Simulation summary

cubic silicon carbide (SiC) (F-43m, No. 216), substitutional N on the Si site at the C core of the Lomer edge dislocation, Burgers vector 1/2⟨110⟩, line along ⟨110⟩, glide plane (001), core structure: 5/7 ring, one defect per 12.3 Å of line by r2SCAN (remark: this method missed its lab check in Si; the crystal between the cell's cores is strongly sheared) -> binding energy to the dislocation (positive if they attract, Fermi level 0.34 eV above the valence band) 2.63 eV, binding energy to the dislocation (positive if they attract, Fermi level 1.66 eV above the valence band) 2.63 eV
CH3CH2CH2C on Al/Cu-terminated η2-CuAl(001) (axis setting b < c < a) by rev-vdW-DF2 -> net Bader charge on the adsorbate -1.63 e, work function change on adsorption (one adsorbate per 1.23 nm²) -0.21 eV, highest harmonic wavenumber of the adsorbate 3002 cm-1
amorphous oxide of In and Zn in the atomic ratio 1:2, O atom (bonded to 1 In and 3 Zn; 3.06 Å from the defect) at an O vacancy (charge +2; the missing O was bonded to 2 In and 2 Zn; nearest metals Zn at 2.3 Å, Zn at 2.3 Å, In at 2.7 Å, In at 3.0 Å and Zn at 3.0 Å) by r2SCAN (remark: such values missed their lab check; a learned potential made the glass) -> quadrupole coupling C_Q of ¹⁷O -1.31 MHz, field-gradient asymmetry η 0.75
HfF4 in the amorphous phase, ligand transfer F* + BBr3 → Br* + BFBr2, which hands Br to a top Hf atom (originally bonded to 6 F), cell area 1.39 nm² by RPBE//r²SCAN+rVV10 (remark: not checked against measurements; one site of one small amorphous model) -> energy of the most strongly bound state found (relative to the separated reactants) -0.04 eV, reaction energy (from the most strongly bound state found to the separated products) -0.36 eV
hydroxylated monoclinic HfO2(-111), with 2.3 terminal OH, 2.3 bridging OH and 2.3 H2O per nm², C atom (bonded to 3 H and C; C-C 1.48 Å) of intact adsorbed acetylacetone (enol), coverage 0.76 per nm² by HSE06 ΔSCF on r²SCAN+rVV10 geometries (remark: not checked against measurements; at best metastable, as a reacted form is lower) -> core-level C 1s binding-energy shift (relative to C bonded to 3 H and C in gaseous Hacac, 1.49 Å from its heavy neighbour) 0.29 eV
trigonal divanadium nitride (V2N) (P-31m, No. 162), boron interstitial migration, in the (001) plane, along the fastest direction, B2H6 and H2 at 1 bar each, hypothetical dilute solid solution with no compound phases by PBEsol + harmonic transition-state theory on rescaled r²SCAN geometries and vibrations (remark: not checked against measurements; the lowest interstitial has a host atom off its site, which may take a high barrier to reach; in the undisturbed crystal it would dissolve less, bind to vacancies more strongly and perhaps move faster; one saddle of the network is mostly a move of host atoms, with an assumed prefactor; beyond the dilute limit, so only a formal value) -> log10 of the permeability in atoms/(m s) (400 °C) 5.6, log10 of the permeability in atoms/(m s) (800 °C) 13.8
Si-Br scission by OH⁻ (aq., Si(SiH3)3-Br cluster for post-halogen-etch Si), no explicit water beyond the model, etchant concentration 1 mol·L⁻¹, direct mechanism, no adduct formed by ωB97M-V/C-PCM//B3LYP-D4 (remark: this method missed its lab check; the change with temperature is unreliable; rough, as its top isn't a saddle; with so few waters the barrier may be far off) -> log10 of the Eyring rate per bond in s⁻¹ (80 °C, 1 mol/L of etchant) 8.9
a-SiO2 (normal density, bond-switching model), reaction Si-O + HCl → Si-Cl + H-O of one molecule with one Si-O bond, one bond selected for low E_TS, r = 1.62 Å, CN(attacked Si) = 4 O, CN(leaving O) = 2 Si, θ(Si–O–Si) = 122° by PBE0-D3(BJ) on r²SCAN+rVV10 geometries (remark: barely checked against measurements; the glass is a bond-switching model; probably about 0.2 eV too low, to judge by coupled cluster on molecules; the attacked bond doesn't fully break) -> transition-state energy (relative to the free gas and the empty glass) 0.54 eV, activation barrier (from the molecule's lowest state beside the bond) 0.62 eV
amorphous oxide of Ga and Zn in the atomic ratio 1:1, Zn atom (bonded to 4 O at 1.88 to 2.21 Å), quenched, defect-free, sample ID 3 by r²SCAN with semicore states (remark: such values missed their lab check; a learned potential made the glass) -> quadrupole coupling C_Q of ⁶⁷Zn -39.3 MHz
beta-gallium oxide (C2/m, No. 12), defect pair of a substitutional lithium impurity at the gallium site and a missing oxygen atom, Ga site: 6-fold O coordination, mean distance 2.00 Å, O site: 3-fold Ga coordination, mean distance 1.87 Å, net moment 1 μB (q = -1) and 0 μB (q = -2), metastable geometry for q = -1 by r2SCAN (remark: one charge is never the lowest (negative U); such energies were too low in their lab check) -> vertical photoionization energy (electron release from charge -2) 2.37 eV
tetragonal Ta4N3 (I4/mmm, No. 139), carbon interstitial migration, on the way C takes a site of N and pushes that atom out, at the highest saddle for diffusion within the (001) plane, C next to 5 Ta, host N displaced off the lattice sites by r2SCAN (remark: rough, from a coarse k-mesh) -> relaxation volume 8.2 Å³
molybdenum (Mo) (Im-3m, No. 229), ordered alloy with tin at a site fraction x = 1/16 on the molybdenum sublattice, charge-neutral Mo15Sn cell with Pm-3m symmetry by r2SCAN (remark: good to about 1 Å³) -> volume change per Sn atom (from the pure host) 4.1 Å³
the reaction Ni(acac)2(g) → Ni(s) + 3 C2H4(g) + 4 CO(g) + H2(g), acac: acetylacetonate by r²SCAN+rVV10//rev-vdW-DF2 (remark: this method missed its lab check, putting depositions too far uphill) -> electronic reaction energy 7.72 eV, reaction free energy with each gas at 1 bar (200 °C) 1.79 eV, reaction free energy with each gas at 1 bar (300 °C) 0.71 eV, reaction free energy with each gas at 1 bar (400 °C) -0.37 eV
orthorhombic zirconium disilicide (ZrSi2) (Cmcm, No. 63), Mn dissolved, Δμ_i ≤ 0 and vacancy E_f ≥ 0 as the only bounds on the rich limits, no limits from other compounds by PBEsol on r²SCAN geometries (remark: not checked against measurements) -> equilibrium activation energy of diffusion as an interstitial, from its most stable site (Zr-rich) 4.03 eV, equilibrium activation energy of diffusion as an interstitial, from its most stable site (Si-rich) 4.03 eV
NbSi2 (P6222), Sb on Si's site by r2SCAN -> Bader charge of Sb -0.40 e, magnetic moment of Sb 0 μB, relaxation volume 9.1 Å³, shortest Sb-Nb distance 2.69 Å, shortest Sb-Si distance 2.70 Å
amorphous oxide of In and Ga in the atomic ratio 1:2, In atom (neighbours O at 2.04, 2.13, 2.15 and 2.21 Å; nearest metal In at 3.14 Å; 3.73 Å from the defect) with the most spin in its sphere at an O vacancy holding one H (charge 0; as H on metal; the missing O was bonded to 4 In; nearest metals In at 2.0 Å, In at 2.3 Å, In at 2.4 Å, Ga at 3.4 Å and Ga at 3.6 Å) by r2SCAN (remark: not checked against measurements; a learned potential made the glass; it may ionize in a larger cell; this method's Ga and In couplings were 30 to 70% too small in two measured radicals; the isotropic part lacks core polarization; this form is never the stable one in HSE06) -> isotropic ¹¹⁵In hyperfine coupling 3064 MHz, principal ¹¹⁵In hyperfine value (smallest in size) 3048 MHz, principal ¹¹⁵In hyperfine value (middle in size) 3051 MHz, principal ¹¹⁵In hyperfine value (largest in size) 3092 MHz
wurtzite AlN (P63mc), C on N's site next to Ge on Al's site, charge -2, atom: C with 3 Al at 1.92 to 1.93 Å and 1 Ge at 1.96 Å, part of the defect by HSE06 ΔSCF on r²SCAN geometries (remark: such values missed their lab check) -> core-level C 1s binding-energy shift (relative to C on N's site at charge -1) 0.32 eV
reaction (CH3)2NNH2* → N(CH3)2* + NH2* on Ru(0001) precovered with 1.3 dmbd per nm², 1.59 nm² cell, dmbd: 2,3-dimethylbutadiene by r²SCAN+rVV10//rev-vdW-DF2 (remark: the same calculation in rev-vdW-DF2 missed its lab check on clean surfaces' barriers; any barrier to entering the layer is left out) -> energy of the transition state relative to the gas-phase reactant -1.27 eV
Ag (Fm-3m), Al on Ag's site by PBEsol on r²SCAN geometries (remark: not checked against measurements) -> solution energy (against bulk Al) -0.64 eV
β-Si3N4(0001) with surface densities of 6.0 nm⁻² for NH2 and 6.0 nm⁻² for NH, band of the rock of NH2 bonded to Si (the lower in wavenumber of 2 such; 2 modes per cell) at the reacting site after the step N-H* + MoCl5 → N-MoCl4* + HCl, simulation cell of 1.5 nm² by r²SCAN+rVV10 (remark: not checked against measurements; other bonds also changed, which the equation doesn't show; the product may have lower forms) -> infrared intensity (per cell, field normal to the surface) 1.7 km/mol
nonpolar Pbcn phase of Hf0.5Zr0.5O2 with 3.12% cation-site Al and 1.56% anion-site H substitution, 0 GPa, Zr16Hf15AlO63H quasirandom supercell, single configuration by PBEsol (remark: not checked against measurements) -> shortest edge of the pseudocubic cell 4.941 Å, middle edge of the pseudocubic cell 5.181 Å, longest edge of the pseudocubic cell 5.674 Å
Ta2O5 (amorphous, 4.7 surface OH per nm²), surface O atom (bonded to 2 Ta; 1.9 Å below the adsorbate-free surface's top heavy atom) beside the adsorbed product of the step O-H* + O-Ti(NMe2)3* → (O)2Ti(NMe2)2* + HNMe2 (earlier: Ti(NMe2)4 binds at O-H and loses NMe2 as HNMe2), surface coverage 0.79 nm⁻² by HSE06 ΔSCF on r²SCAN+rVV10 geometries (remark: its lab check passed, but had no case like this; one small patch, and a learned potential made the glass; the surface is metastable, as it has a lower form; the product may have lower forms) -> core-level O 1s binding energy (from the vacuum level of the adsorbate-free surface, calibrated to one measured line) 534.95 eV, core-level O 1s binding-energy shift (relative to the substrate's own line) -0.36 eV
CH3N(CH3)CH2CHNCH adsorbed on Al-terminated NiAl(100) by r²SCAN+rVV10//rev-vdW-DF2 (remark: the same calculation in rev-vdW-DF2 missed its lab check) -> formation energy (against CH4(g), NH3(g) and H2(g)) 4.16 eV
orthorhombic titanium disilicide (TiSi2) (Fddd, No. 70), randomly distributed substitutional Cl on Si sites, 6.2 defects per 100 lattice sites, i.e. 9% of the Si sublattice by PBEsol -> typical distance from Cl to the nearest Cl 3.05 Å, typical distance from Cl to the nearest Ti 2.49 Å, typical distance from Cl to the nearest Si 2.69 Å, typical distance from Ti to the nearest Ti 3.14 Å, typical distance from Ti to the nearest Si 2.54 Å, typical distance from Si to the nearest Si 2.48 Å
fluorinated α-Al2O3(0001), with 15.3 F per nm², ligand transfer F* + In(CH3)3 → CH3* + InF(CH3)2, which hands CH3 to a top Al atom (originally bonded to 3 O and 3 F), 1.37 nm² cell by r²SCAN+rVV10 -> Bader charge of the reacting Al atom at the transition state 2.60 e, Bader charge of the reacting F atom at the transition state -0.91 e, Bader charge of the reacting In atom at the transition state 1.34 e, Bader charge of the reacting C atom at the transition state -0.67 e
non-crystalline In–Ga–Zn oxide with [In]:[Ga]:[Zn] = 1:1:2, O atom (bonded to 2 In, 1 Ga and 1 Zn; 2.94 Å from the defect) at an O vacancy holding two H (charge 0; as two H on metals; the missing O was bonded to 1 In, 1 Ga and 2 Zn; nearest metals In at 2.1 Å, Zn at 2.1 Å, Zn at 2.1 Å, Ga at 2.5 Å and Zn at 3.4 Å) by LAK on r²SCAN geometries (remark: such values missed their lab check; a learned potential made the glass) -> quadrupole coupling C_Q of ¹⁷O 3.47 MHz
non-crystalline In–Ga–Zn oxide with [In]:[Ga]:[Zn] = 4:1:1, Zn atom (bonded to 5 O; 3.77 Å from the defect) at an O vacancy with one H 2.6 Å away (charge -1; as H on metal; the missing O was bonded to 3 In and 1 Zn; the metals nearest to the vacant site are Ga at 1.7 Å, In at 1.7 Å, In at 2.5 Å, In at 2.9 Å and Zn at 3.2 Å) by LAK on r²SCAN geometries (remark: such values missed their lab check; a learned potential made the glass; metals trap two of the electrons, and in HSE06 such forms are almost never as stable as charge +1) -> quadrupole coupling C_Q of ⁶⁷Zn 14.8 MHz
an O vacancy near the interface of nitrided SiO2 on the polar faces of 4H-SiC, 2.3 Å into the amorphous SiO2 from interface 1, the Si face, (0001), of 4H-SiC against nitrided SiO2, total charge 0, reaction: among the atoms of Si-Si + HF, a step that breaks Si-Si and F-H and forms Si-H, Si-H and Si-F by r²SCAN + harmonic transition-state theory (remark: one path at one site in one model; a more direct path may be much lower; only H's modes are counted, with one too many at the saddle; no tunnelling; not checked against measurements) -> kinetic isotope effect on the forward rate, hydrogen over deuterium (at 125 °C) 1.9, kinetic isotope effect on the forward rate, hydrogen over deuterium (at 400 °C) 1.5, kinetic isotope effect on the reverse rate, hydrogen over deuterium (at 125 °C) 1.4, kinetic isotope effect on the reverse rate, hydrogen over deuterium (at 400 °C) 1.2
non-crystalline In–Ga–Zn oxide with [In]:[Ga]:[Zn] = 1:3:6, nearest metal to an H on metal at an O vacancy holding one H (charge -1; with two electrons trapped on metals) by r²SCAN ΔSCF (remark: not checked against measurements; a learned potential made the glass; without the cell's charged background, about 0.2 eV higher per unit of positive charge; most sites may ionize in a larger cell; most sites are probably less stable than at charge +1) -> core-level Ga 2p binding-energy shift (relative to its element's mean in the defect-free film, mean over 11 sites where that is Ga) 0.05 eV, core-level Ga 2p binding-energy shift (relative to its element's mean in the defect-free film, lowest of 11 sites where that is Ga) -0.32 eV, core-level Ga 2p binding-energy shift (relative to its element's mean in the defect-free film, highest of 11 sites where that is Ga) 0.49 eV
unmodified cobalt (0001), ordered monolayer of the phosphonic acid C18H39O3P (R-PO(OH)2 → RPO3H* + ½ H2, R = octadecyl), Γ = 4.76 molecules nm⁻², 1/cell by r²SCAN+rVV10 on rev-vdW-DF2 geometries (remark: this kind of calculation missed its lab check; such changes were mostly too negative) -> change in work function on coating -1.66 eV
Si0.5Ge0.5(100) 2×1 with a single F bonded to each dimer atom, etch step (*Si)SiF3 + F2(g) → *SiF + SiF4(g) (F2 breaking the last Si-Si back bond; once the site has reacted with 2 F2), site with one Si initially bonded to three F (1.56, 1.59, 1.60 Å) and one Si (2.34 Å), cell area 1.22 nm² by HSE06-D3(BJ)//r²SCAN+rVV10 (remark: not checked against measurements; one random arrangement of the alloy) -> adsorption energy before reaction (negative if bound) -0.04 eV
HfZrO4 (Pc), La on Hf's site next to Ta on Hf's site, polar orthorhombic phase, Hf and Zr in alternate (001) planes, charge -1, spin 1/2, about C1 symmetry, nucleus: O with 1 Hf at 2.12 Å, 2 Zr at 2.15 to 2.23 Å and 1 Ta at 2.23 Å, 2.23 Å from the atom with the most spin by HSE06 -> principal ¹⁷O hyperfine value (smallest in size) 2.84 MHz, principal ¹⁷O hyperfine value (middle in size) 3.78 MHz, principal ¹⁷O hyperfine value (largest in size) -6.57 MHz, core-polarization part of the isotropic ¹⁷O hyperfine coupling 1.59 MHz